DFT results

- Si-doped monoclinic HfO<sub>2</sub> (P21/c) with 6.25% of cation sites substituted, in-plane lattice fixed to the polar phase's (001) plane at +3% biaxial strain, most stable orientation of this phase, one Hf<sub>30</sub>Si<sub>2</sub>O<sub>64</sub> special quasirandom structure: r2SCAN+rVV10 mean q<sub>B</sub>(Si) 3.29 e, mean q<sub>B</sub>(Hf) 2.72 e, mean q<sub>B</sub>(O) -1.38 e